DFT results

Task: estimate the DFT-r2SCAN result for orthorhombic Pd2Lu7Te2 in Imm2, no. 44.
Answer: number of electrons in occupied 5d states per Lu atom 2.1, centre of gravity of the occupied Lu 5d states with respect to the Fermi energy -2.14 eV, number of electrons in occupied 4f states per Lu atom 14, centre of gravity of the occupied Lu 4f states with respect to the Fermi energy -5.38 eV, number of electrons in occupied 4d states per Pd atom 9.2 and centre of gravity of the occupied Pd 4d states with respect to the Fermi energy -3.83 eV